Calculated properties

Q: What does r2SCAN give for the (311) face of In2Th6O (Fm-3m, #225)?
A: The surface energy per unit area is 1.06 J m⁻².